DFT results

Q: What does r2SCAN+U shifted to the HSE06 gap give for MnK2P2O7 in P2_1/c, no. 14?
A: The refractive index at 589 nm normal to the ab plane is 1.61, the index of refraction along b at a wavelength of 589 nm is 1.63 and the real part of the refractive index for E ∥ a at 589 nm is 1.63.

Task: estimate the r2SCAN shifted to the HSE06 gap result for BiY2CaO6 in R3, no. 146.
Answer: refractive index at 589 nm (E ⊥ c) 2.35 and refractive index at 589 nm for light polarized along c 2.13